DFT results

Task: estimate the r2SCAN+rVV10 result for a cluster of 5 Co atoms on graphene (lowest heaped or upright form).
Answer: shortest Co-Co distance within the cluster 2.29 Å, shortest distance to a surface C atom 2.05 Å, net Bader charge on the cluster 0.58 e, net Hirshfeld spin moment on the cluster 11.0 μB and adhesion energy against the free cluster frozen in this shape (positive if bound) 1.62 eV

Q: What does r2SCAN give for an O atom (bonded to 3 In and 1 Ga; 2.56 Å from the defect) at an O vacancy (charge 0; the missing O was bonded to 2 In, 1 Ga and 1 Zn; nearest metals Zn at 1.4 Å, In at 2.3 Å, In at 2.4 Å, Ga at 2.4 Å and Zn at 3.5 Å) in amorphous InGaZnO_x (In/Ga/Zn molar ratio 2/1/1) (remark: not checked against measurements; a learned potential made the glass; it may ionize in a larger cell; with the core hole its sign may differ)?
A: The initial-state O 1s binding-energy shift (relative to its element's mean in the defect-free film) is 0.83 eV and the initial-state O 1s binding-energy shift (relative to the same atom without the defect) is 0.45 eV.

Q: What does HSE06 (partly with r2SCAN force constants) + T-matrix and Boltzmann transport give for oxygen-site nitrogen (N(O)) in rock-salt MgO (charge +1, 2 unpaired electrons, no free-carrier scattering, 1e20 defects/cm³) (remark: the same calculation in r2SCAN missed its lab check on dopants that give free carriers; the defect's scattering is probably a little low; leaves out scattering by the defect's spin or reorientation)?
A: The lattice thermal conductivity at 300 K (with only the defect's force-constant change) is 41.7 W/(m K).

Task: estimate the ωB97M-V//ωB97X-D3(BJ) result for gaseous Ni(MeCp)H (name: hydrido(methylcyclopentadienyl)nickel) (remark: not checked against measurements; spin-contaminated).
Answer: vertical ionization energy 8.12 eV

Task: estimate the transition-state theory on optB88-vdW//r2SCAN+rVV10 result for the reaction [C5H7O2]* + Mo(NMe2)4 → NMe2* + [C5H7O2]Mo(NMe2)3* (Mo(NMe2)4 = tetrakis(dimethylamido)molybdenum) at a full inhibitor layer of acetylacetone (enol) (bound by Hacac → C5H7O2* + ½ H2; 2.7 per nm²) on bare W(110) slab (1.48 nm² cell, gas at 10 Pa) (remark: not checked against measurements; from a constrained structure, not a true saddle; the final products' energy is unknown; with estimated vibrations).
Answer: log10 of the net rate per site in s⁻¹, ignoring competing reactions (150 °C) -49.5, log10 of the net rate per site in s⁻¹, ignoring competing reactions (250 °C) -41.2 and log10 of the net rate per site in s⁻¹, ignoring competing reactions (350 °C) -35.6

Q: What does ωB97X-D3(BJ) give for gas-phase ligand exchange between BCl3 and Al(C2H5)3 to form BCl2CH2CH3 and Al(C2H5)2Cl?
A: The B-Cl distance (reacting bond in the first reactant) is 1.74 Å, the B-Cl Mayer bond order (reacting bond in the first reactant) is 1.33, the Hirshfeld charge on the B in the first reactant is 0.16 e, the Al-C distance (reacting bond in the second reactant) is 1.96 Å, the Al-C Mayer bond order (reacting bond in the second reactant) is 1.03 and the Hirshfeld charge on the Al in the second reactant is 0.57 e.

Task: estimate the transition-state theory on RPBE//r2SCAN+rVV10 result for the ligand transfer F* + GeCl4 → Cl* + GeFCl3, which hands Cl to a top Zn atom (originally bonded to 4 F and 1 O) on fluorinated wurtzite ZnO (10-10) surface with an F coverage of 11.9 nm⁻² (1.34 nm² cell) (remark: r2SCAN+rVV10 missed its lab check on barriers; the surface is metastable, as it has a lower form).
Answer: log10 of the rate of crossing the barrier in s⁻¹ (from the gas at 1 Torr, per free site, 150 °C) -12.2, log10 of the rate of crossing the barrier in s⁻¹ (from the gas at 1 Torr, per free site, 250 °C) -9.7 and log10 of the rate of crossing the barrier in s⁻¹ (from the gas at 1 Torr, per free site, 350 °C) -8.0

Task: estimate the PBE0-D3(BJ)//ωB97X-D3(BJ) result for the reactant complex of the gas-phase abstraction Ru(C2H5)Cp(CO)2 + CH3 → Ru(C2H4)Cp(CO)2 + CH4 (doublet) (remark: not checked against measurements).
Answer: enthalpy at 298 K relative to the separated reactants -3.1 kJ/mol

Task: estimate the HSE06 result for interstitial H in HfSiO4 (I41/amd) (charge 0, spin 1/2, about C2 symmetry, nucleus: Si with 4 O at 1.63 to 1.64 Å, 1.91 Å from the atom with the most spin, mean of 2 alike) (remark: this charge is never the stable one).
Answer: net spin on the atom (in its Voronoi cell) 0.001 electrons, net s spin on the atom (in its PAW sphere) -0.003 electrons, net p spin on the atom (in its PAW sphere) -0.003 electrons and net d spin on the atom (in its PAW sphere) 0.004 electrons

Q: What does ωB97M-V//ωB97X-D3(BJ) give for the gas-phase dissociative electron attachment e⁻ + GeF(dmamp) → Ge(dmamp) + F⁻ (dmamp: 1-dimethylamino-2-methyl-2-propoxo) (remark: not checked against measurements)?
A: The thermochemical threshold energy at 0 K is 2.44 eV.

Q: What does r2SCAN+rVV10 give for polar orthorhombic (Pca21) ZrO2 with La on 6.25% of the cation sites, compensating vacancies on 1.56% of the O sites and uncompensated vacancies on 3.12% of the O sites (stress-free, one quasi-random Zr30La2O61 cell, single domain, axis 1 the long one and 3 along the polarization as counted from fluorite) (remark: not checked against measurements; the gap is narrow, which makes responses unsure)?
A: The piezoelectric constant d33 is -4.0 pm/V, the piezoelectric constant d31 is -1.5 pm/V, the piezoelectric constant d32 is -3.5 pm/V, the piezoelectric constant d15 is -2.7 pm/V, the piezoelectric constant d24 is 7.2 pm/V and the piezoelectric constant d33,f of a clamped film (along c) is -5.72 pm/V.

Task: estimate the LAK + Landauer transport result for the C49 ZrSi2(001)/C49 ZrSi2(001) interface with 7.3 × 10¹⁴ O atoms/cm² (listed from the bottom up, close-packed rows parallel) (remark: the same calculation in r2SCAN missed its lab check on sharp joins of pure metals; an idealized interface; may not be converged; a lower structure may exist).
Answer: specific resistance 6.35 fΩ m², mean electron reflection probability 70.3 % and Landauer conductance per area 0.1106 ×10¹⁵ S/m²

Q: What does r2SCAN give for cleavage along a (111) plane doped with Pb at Si sites in Si (No. 227) (1.95 Pb per nm² or 1 per 4 primitive cells of the plane, neutral cell, cut between atomic planes 2.36 Å apart) (remark: not checked against measurements)?
A: The change in the rigid work of separation per Pb atom (from the pure crystal's) is -0.66 eV, the peak traction (in rigid separation) is 20.8 GPa and the relative change in the peak traction (from the pure crystal's) is -6.7 %.

Q: What does rev-vdW-DF2 with HSE06 band edges give for titanium-site germanium (Ge(Ti)) in cubic TiSrO3 (No. 221) (with the pure elements as reservoirs) (remark: not checked against measurements)?
A: The formation energy with Fermi level in mid gap is 4.66 eV and the most stable charge with Fermi level in mid gap is 0.00 e.

Q: What does rev-vdW-DF2 on r2SCAN+rVV10 geometries give for one NH3 molecule in amorphous Si4O5N2 (at one cell's bottleneck, in a ring of 6 Si, 1 N and 5 O atoms, centred 1.67 Å from the nearest atom of the undisturbed glass, closest contact H to O 1.78 Å) (remark: not checked against measurements; a learned potential made the glass)?
A: The barrier to permeation (highest point of the easiest path through the glass, relative to the free gas) is 0.94 eV and the barrier to diffusion (highest point of the easiest path through the glass, relative to the lowest site) is 1.86 eV.

Task: estimate the LAK on r2SCAN geometries result for an O atom (bonded to 2 In and 1 Zn; 3.91 Å from the defect) at interstitial H (charge -1; as H on metal; nearest metals In at 1.8 Å, Ga at 2.0 Å, Ga at 2.6 Å, Zn at 2.8 Å and In at 3.4 Å) in amorphous InGaZnO_x (In/Ga/Zn molar ratio 5/1/3) (remark: such values missed their lab check; a learned potential made the glass; usually not the lowest form at this charge).
Answer: quadrupole coupling C_Q of ¹⁷O 3.44 MHz

Task: estimate the r2SCAN result for the vacancy–vacancy complex (Vac(In)–Vac(O)) in bixbyite In2O3 (No. 206) (charge -1, on the In site with 6 O at 2.13 to 2.23 Å).
Answer: Bader charge of O (mean over 2 atoms 2.4 Å from the defect's centre) -1.25 e, Bader charge of In (one atom 2.8 Å from the defect's centre) 1.86 e, Bader charge of O (one atom 2.8 Å from the defect's centre) -1.25 e, Bader charge of O (one atom 3.0 Å from the defect's centre) -1.25 e, Bader charge of In (one atom 3.1 Å from the defect's centre) 1.86 e and Bader charge of In (one atom 3.2 Å from the defect's centre) 1.86 e

Task: estimate the r2SCAN result for the coincidence interface of W(001) with TiN(001) (matched at 8:9 surface cells, rotated by 45°, TiN strained by -0.2% and -0.2%) (remark: not checked against measurements; an idealized interface; a lower structure may exist).
Answer: work of cleaving inside the W, leaving its interfacial layer attached 5.62 J/m²

Q: What does binary-encounter-Bethe (BEB) theory on Hartree-Fock orbitals with an ωB97M-V threshold give for gaseous WCl2(OH) (name: dichloro(hydroxo)tungsten) (remark: not checked against measurements; Hartree-Fock's electronic state may differ from DFT's)?
A: The electron-impact ionization rate coefficient (Maxwellian electrons, kT = 2 eV) is 3e-16 m³/s, the electron-impact ionization rate coefficient (Maxwellian electrons, kT = 3 eV) is 2.4e-15 m³/s, the electron-impact ionization rate coefficient (Maxwellian electrons, kT = 5 eV) is 1.6e-14 m³/s and the electron-impact ionization rate coefficient (Maxwellian electrons, kT = 10 eV) is 8.5e-14 m³/s.

Q: What does r2SCAN give for an O atom (bonded to 3 In and 1 Ga at 1.82 to 2.24 Å) in amorphous InGaZnO4 cooled from the melt at 270 K/ps (defect-free, quenched sample 7) (remark: such values missed their lab check; a learned potential made the glass)?
A: The quadrupole coupling C_Q of ¹⁷O is -2.65 MHz and the field-gradient asymmetry η is 0.36.

Task: estimate the LAK + Landauer transport result for the hcp Ru(0001) / CsCl-type ScAl(110) junction (listed from the bottom up, matched at 10:4 surface cells, strained by up to 0.9%, each crystal's close-packed rows turned from the last one's by 6°) (remark: the same calculation in r2SCAN missed its lab check on sharp joins of pure metals; an idealized interface).
Answer: specific resistance 2.88 fΩ m², mean electron reflection probability (incident from the lower Ru) 86.8 %, mean electron reflection probability (incident from the upper ScAl) 41.0 % and Landauer conductance per area 0.2219 ×10¹⁵ S/m²

Task: estimate the a collision-limit estimate on PBE0-D3(BJ) result for the gas-phase reaction AlH2Et → AlHEt + H (remark: not checked against measurements).
Answer: log10 of an upper bound on the high-pressure rate constant in s⁻¹ (200 °C) -20.1, log10 of an upper bound on the high-pressure rate constant in s⁻¹ (300 °C) -13.7 and log10 of an upper bound on the high-pressure rate constant in s⁻¹ (400 °C) -9.2

Task: estimate the PBEsol on r2SCAN+rVV10 geometries result for a shorted capacitor of wurtzite Al0.67Sc0.33N (0001) between Mo(110) electrodes (8 cation planes thick, ordered alloy with zigzag chains of the rarer cation, bcc Mo strained to fit the film, abrupt single-domain model) (remark: not checked against measurements).
Answer: out-of-plane electric field in the film (negative if it opposes the polarization) 2.0 MV/cm

Q: What does transition-state theory on rev-vdW-DF2//r2SCAN+rVV10 give for the ligand transfer Cl* + Hhfac → hfac* + HCl, which hands hfac to a top Hf atom (originally bonded to 4 O and 3 Cl) on HfO2(-111) (monoclinic, chlorinated surface, 9.2 Cl/nm²) (1.31 nm² cell) (remark: r2SCAN+rVV10 missed its lab check on barriers; a lower path may exist; includes the strain of a crowded layer; the saddle may be that of another motion)?
A: The log10 of the rate of crossing the barrier in s⁻¹ (from the gas at 1 Torr, per free site, 150 °C) is -10.2, the log10 of the rate of crossing the barrier in s⁻¹ (from the gas at 1 Torr, per free site, 250 °C) is -8.3, the log10 of the rate of crossing the barrier in s⁻¹ (from the gas at 1 Torr, per free site, 350 °C) is -6.9, the log10 of the rate constant of crossing the barrier in s⁻¹ (from the adsorbed state, 150 °C) is -2.2, the log10 of the rate constant of crossing the barrier in s⁻¹ (from the adsorbed state, 250 °C) is 0.6 and the log10 of the rate constant of crossing the barrier in s⁻¹ (from the adsorbed state, 350 °C) is 2.5.